bare ruthenium(0001), reaction Si(OH)(OtBu)3 → C12H27O4Si* + H* (by O-H scission; Si(OH)(OtBu)3 = tris(tert-butoxy)(hydroxy)silane) at a full inhibitor layer of butanethiol (bound by BuSH → C4H9S* + ½ H2; 5.7 per nm²), lateral cell area: 1.57 nm²; r²SCAN+rVV10 (remark: not checked against measurements; a surface atom is drawn up, over an unknown barrier; from a constrained structure, not a true saddle); transition-state energy (relative to the separated reactants) 6.88 eV; activation barrier (from the adsorbed state) 7.63 eV; shift of the transition-state energy by the inhibitor (inhibited less uninhibited surface, each at its best site) 8.20 eV
a-HfO$_2$ slab with 6.7 surface OH per nm², reaction O-[C6H11]* + MoO2Cl2 → O-MoOCl2(O[C6H11])* at a full inhibitor layer of 3-hexyne (bound by hexyne + H* → C6H11*; 2.5 per nm²), less one molecule per cell,, lateral cell area: 1.19 nm²; HSE06-D3(BJ)//r²SCAN+rVV10 (remark: not checked against measurements; from a constrained structure, not a true saddle; one patch of a glass that a learned potential made); transition-state energy (relative to the separated reactants) 0.73 eV; activation barrier (from the adsorbed state) 1.77 eV